| Formula | Space group | System | Theory | Remark | Result | lab value |
|---|---|---|---|---|---|---|
| SrAuVTe3 | P2_1/m | - | r2SCAN+rVV10 | - | Vzz(Au) 8.94 ×10²¹ V/m²; asymmetry parameter of the electric field gradient at Au 0.62 | - |
| Rb(O2)F2 | P-1 | - | r2SCAN+rVV10 shifted to the HSE06 gap | - | refractive index at 589 nm in a direction 42° from the a axis 1.39; index of refraction at 40° to the b-axis for a wavelength of 589 nm 1.72; refractive index at 589 nm at 37° to the c axis 4.44 | - |
| CsPbF3(110) (Pm-3m)/InSb(110) (F-43m) interface | - | - | r2SCAN+rVV10 with HSE06 band edges | this method missed its lab check | band offset CBM(CsPbF3) − CBM(InSb) 0.58 eV | - |
| RhIr | I41/amd | - | r²SCAN | - | Vzz(Rh) 0.06 ×10²¹ V/m²; Vzz(Ir) -1.39 ×10²¹ V/m²; asymmetry parameter of the electric field gradient at Ir 0.00; absolute value of the nuclear quadrupole coupling constant of iridium 27.4 MHz; maximum iridium nuclear quadrupole resonance (NQR) frequency 13.7 MHz | - |
| Y3Pd2Pt | P2_1/m | - | r²SCAN | - | Vzz(Pt) -17.6 ×10²¹ V/m²; asymmetry parameter of the electric field gradient at Pt 0.74 | - |
| BiInS3 | Pnma | - | HSE06 + SOC | - | S (undoped, τ ∝ 1/DOS, 900 K) -987 μV/K | - |
| HfFeIrAl | F-43m | holes | HSE06 + SOC | - | 600 K Seebeck coefficient when doped to 1e+18 carriers per cubic centimeter 535 μV/K; 600 K Seebeck coefficient when doped to 1e+19 carriers per cubic centimeter 339 μV/K; 600 K Seebeck coefficient when doped to 1e+20 carriers per cubic centimeter 159 μV/K; 600 K Seebeck coefficient when doped to 1e+21 carriers per cubic centimeter 66 μV/K | - |
| GaAlS3 | Cmc2_1 | - | r2SCAN+rVV10 | - | Ga RMS displacement per axis at 0 K 0.043 Å; Al RMS displacement per axis at 0 K 0.053 Å; S RMS displacement per axis at 0 K 0.050 Å | - |
| Ti2RhAu | I4/mmm | - | r²SCAN | - | Neel temperature 133 K; maximum magnon velocity v_max 12 km/s | - |
| C(110) (Fd-3m) deposited on MoO3(100) (Pnma) | - | - | r2SCAN+rVV10 | - | work of separation (WoS) 0.38 J m-2; dipole potential step across the interface -1.09 eV | - |
| Ti4VMn | C2/m | - | r2SCAN + SOC | - | orbital moment μL of V for spins parallel to [1 0 0.69] -0.020 μ_B; orbital moment μL of Mn for spins parallel to [1 0 0.69] 0.008 μ_B; Mn orbital magnetic moment (spin quantization axis along b) 0.008 μ_B | - |
| La3Ir2Pd2Ge4 | Immm | 193Ir Mössbauer spectrum | r²SCAN | - | quadrupolar splitting for Ir -0.31 mm/s; Vzz(Ir) -1.96 ×10²¹ V/m²; asymmetry parameter of the electric field gradient at Ir 0.28 | - |
| CoNiP | F-43m | - | r²SCAN | The state that began with all its spins parallel has lost its moments, and lies 20 meV per spin above this order in r2SCAN, which is far less than parallel spins do in the model. So its spins don't follow the model, and none of these values can be relied on | paramagnetic Curie temperature θp -35 K | - |
| V15WFe4 | P4/mmm | - | r2SCAN + SOC | - | orbital moment per W atom (M ∥ c) 0.002 μ_B; m_orb(W) for M ∥ a -0.001 μ_B | - |
| BiAsSe3 | P2_1/m | holes | r2SCAN + SOC | The undoped crystal's own electrons and holes change the coefficient by 10 μV/K or more up to 10¹⁸ per cm³ at 300 K, up to 10¹⁹ at 600 K and up to 10²⁰ at 900 K, and the second set's often at heavier doping and lower temperature too. Those values hang on the gap, and on giving electrons and holes the same relaxation time. r2SCAN usually makes a gap too narrow. HSE06 gives these bands a gap of 0.30 eV | 300 K Seebeck coefficient when doped to 1e+21 carriers per cubic centimeter 38 μV/K | - |
| CrNi5Pt2 | Pbam | - | r²SCAN | - | atomic volume 12.2 Å³ per atom | - |
| jeppeite (potassium hexatitanate) | C2/m | on the r2SCAN structure | evGW0 | - | calculated smallest valence-to-conduction band separation at the same k-point 5.05 eV | band gap = 3.5 eV (powder) |
| tetragonal lanthanum orthovanadate | - | neutral O monovacancy, O-rich | r²SCAN | - | unrelaxed defect formation energy 5.97 eV; change in total magnetic moment 0.0 μ_B | - |
| Y6CrTe2 | P-62m | - | r2SCAN + SOC | - | magnetocrystalline anisotropy energy -0.19 meV per magnetic atom | - |
| MoNi2Au | P4/mmm | 197Au Mössbauer spectrum | r²SCAN | - | quadrupolar splitting for Au 1.34 mm/s; Vzz(Au) 12.6 ×10²¹ V/m²; asymmetry parameter of the electric field gradient at Au 0.00 | - |
| Sr2Mn2O4Te | Pnma | - | r²SCAN | - | paramagnetic Curie temperature θp -442 K | - |
| CaIr2B2 | Fddd | - | r²SCAN | - | Vzz(Ir) 33.9 ×10²¹ V/m²; asymmetry parameter of the electric field gradient at Ir 0.09 | - |
| ordered Mg0.5Cd0.5O | R3m | O monovacancy, site 3a at 0 0 0.89, in the growth that favours it most | r2SCAN with HSE06 band edges | further charges may be stable | E_form at the VBM (q = 0) 0.12 eV | - |
| SrAu4Sn6 | I-42m | - | r²SCAN | - | Vzz(Au) -8.94 ×10²¹ V/m²; asymmetry parameter of the electric field gradient at Au 0.14 | - |